Computed values

According to PBE0-D3(BJ) on r2SCAN+rVV10 geometries, one He atom in densified amorphous SiO2 (remark: not checked against measurements; the glass is a bond-switching model) has a barrier to permeation (highest point of the easiest path through the glass, relative to the free gas, median over 5 cells) of 0.49 eV and a barrier to diffusion (highest point of the easiest path through the glass, relative to the lowest site, median over 5 cells) of 0.52 eV.